Calculated properties

DFT (LDA) predicts that YScIn2N4 (space group P4mm, #99) has a hole effective mass (harmonic mean over directions) of 0.719 mₑ.

BEEF-vdW predicts that Zr2S3(010) (space group C2/m, #12) (thickness t = 16.1 Å) has a vacuum work function of 4.42 eV.

r2SCAN+D3(BJ) gives a neutral oxygen vacancy (3-fold site) in NaH3O2 (space group Pbca, #61) (relative to the pure elements, supercell of 48 atoms) a formation enthalpy of 3.85 eV.

SCAN+rVV10 predicts that a (10-10)-oriented slab of FeB2 (thickness ~10 Å, Mn replacing the outermost Fe atoms) (remark: doubtful) has a vacuum work function of 4.64 eV.

DFT-HSE06 predicts that Ti substituting for Ta in Ta2Ir2Au (space group P4/mbm) (12.5% Ti) has a DOS near EF (about ±0.4 eV) of 0.410 states/eV per atom.

DFT-r2SCAN gives In3Al3PAs5 (space group P1, #1) a lattice constant a of 4.141 Å, a lattice parameter b of 8.263 Å and a c of 9.263 Å.

r2SCAN+D4 gives a 2D form of InGaSe2 (space group Pmma, #51) (2-layer) an ionization potential (IP) of 5.82 eV.

DFT-r2SCAN gives the (100) surface of Al3PAs2 (space group I-4m2) (7.9 Å film) an electron affinity χ of 4.28 eV.

DFT-PBEsol gives PdNiSn4(001) (space group P21/c, #14) (thickness t = 10.2 Å) a surface energy of 0.51 J/m².

PBEsol+DMFT predicts that phosphorus at the arsenic position (3-fold site) in MoNiAs (space group P-62m, #189) (site fraction 1/9) has a largest persistent d-electron local moment in the paramagnet of 0.210 Bohr magnetons and a highest instantaneous on-site magnetic moment of the d electrons of 1.792 Bohr magnetons.

DFT-HSE06 gives a neutral zirconium vacancy in Zr2AuC (space group P63/mmc, #194) (supercell of 32 atoms) a DOS near EF (about ±0.4 eV) of 0.559 states/eV per atom.

HISS gives the (100) surface of Nb2MoGa2 (space group P4/mbm) (10.1 Å film) a DOS near EF (about ±0.2 eV) of 0.453 states/eV per atom.